## (101) surface of α-cristobalite SiO$_{2}$ with 4.9 Q³ silanols/nm², band of the bend of OH bonded to Hf and Si (mixed with the Si-O stretch of OH bonded to Si; bend of OH bonded to Si; the higher in wavenumber of 2 such; 2 modes per cell) at the reacting site before the step Hf-O-H* + HfCl4 → Hf-O-HfCl3* + HCl (earlier: HfCl4 binds at O-H and loses Cl as HCl, then H2O replaces the grafted group's Cl with OH, releasing HCl (three times)), 1.6 nm² surface cell
rev-vdW-DF2 results
remark: such values missed their lab check in r2SCAN+rVV10
intensity-weighted ⟨ν̃_harm⟩: 980 1/cm